DFT results

methylated a-SiO$_{2}$ (SiOCH model) with 2.8 Si-CH$_{3}$ and 1.4 OH per nm², reaction O-H* + Ta(NtBu)(NMe2)3 → O-Ta(NtBu)(NMe2)2* + HNMe2 (Ta(NtBu)(NMe2)3 = (tert-butylimido)tris(dimethylamido)tantalum), A = 1.45 nm², P = 10 Pa by transition-state theory on ωB97M-V//r2SCAN+rVV10 (remark: r2SCAN+rVV10 missed its lab check on sticking probabilities; an upper limit; no saddle was found; one patch of a glass that a learned potential made; the slab may have a lower form) => log10 of the net rate per site in s⁻¹, ignoring competing reactions (150 °C) 4.1, log10 of the net rate per site in s⁻¹, ignoring competing reactions (250 °C) 4.1, log10 of the net rate per site in s⁻¹, ignoring competing reactions (350 °C) 4.0, log10 of the net rate per site in s⁻¹, ignoring competing reactions (450 °C) 4.0